Q: What does r2SCAN meta-GGA give for Pd₅Au₄In (P4/mmm)?
A: The average volume per atom is 16.5 Å³/atom.

Q: What does r2SCAN meta-GGA give for PdCu₃Au₂ (Cmmm)?
A: The electronic density of states N(EF) with SO coupling is 0.26 per eV per atom.

Task: estimate the r2SCAN meta-GGA result for SrIrGa₂ (Pmmn).
Answer: unscreened plasma energy of the conduction electrons 3.36 eV, lowest of the three principal unscreened plasma energies 1.68 eV, ħω of the lowest plasmon 13.75 eV, plasmonic FOM (−Re ε/Im ε) at 633 nm 0.22, fraction of incident sunlight absorbed by an opaque specimen 46 % and fraction of daylight transmitted by a 10-nm-thick film 38 %

Q: What does r2SCAN shifted to the HSE06 gap give for La₅AcN₆ (C2/m)?
A: The RI (long-wavelength limit) is 3.09, the optical permittivity ε_opt is 9.58, the real part of the complex refractive index at 589 nm is 2.64, the long-wavelength birefringence is 0.014, the birefringence at 589 nm is 0.011 and the direct absorption edge (α = 1 μm⁻¹) is 0.94 eV.

Q: What does r2SCAN meta-GGA give for CsInMo₂O₈ (P3̄m1)?
A: The absolute value of eQV_zz/h at the indium nucleus is 27.6 MHz, the maximum indium nuclear quadrupole resonance (NQR) frequency is 4.60 MHz, the principal component of the electric field gradient at the molybdenum site is 2.05 ×10²¹ V/m², the EFG asymmetry (Mo) is 0.00, the absolute value of eQV_zz/h at the molybdenum nucleus is 1.09 MHz and the maximum molybdenum nuclear quadrupole resonance (NQR) frequency is 0.327 MHz.

Q: What does r2SCAN+rVV10 give for C₁₂H₁₃BrO₂ (C2)?
A: The formation energy is -0.19 eV/atom.

Task: estimate the r2SCAN meta-GGA result for NaTlMgF₆ (P4₂nm).
Answer: 6s orbital population per Tl atom (occupied states) 0.6, VBM-referenced center of mass of the occupied Tl 6s partial DOS -4.32 eV, 6p orbital population per Tl atom (occupied states) 0.5, VBM-referenced center of mass of the occupied Tl 6p partial DOS -2.15 eV, 2p orbital population per F atom (occupied states) 5.7 and VBM-referenced center of mass of the occupied F 2p partial DOS -1.18 eV

Task: estimate the r2SCAN meta-GGA result for FrSbTeO₆ (Imma).
Answer: shortest Te–O distance 1.91 angstrom, shortest Sb–O distance 1.95 angstrom and shortest Fr–O distance 3.11 angstrom

Q: What does r2SCAN meta-GGA give for Y2HfAs3 (I4/mmm)?
A: The formation energy is -1.54 eV/atom.

Q: What does r2SCAN+U give for CsRbNpF6 (P-31c)?
A: The theoretical lowest direct bandgap is 2.95 eV and the theoretical band gap including spin-orbit coupling is 2.75 eV.

Task: estimate the r2SCAN meta-GGA result for Ag4AlF7 (C2/m).
Answer: shortest Al–F distance 1.77 angstrom and shortest Ag–F distance 2.29 angstrom

Task: estimate the r2SCAN meta-GGA result for WRu₇ (P6̄m2).
Answer: principal component of the electric field gradient at the tungsten site -7.36 ×10²¹ V/m² and EFG asymmetry (W) 0.00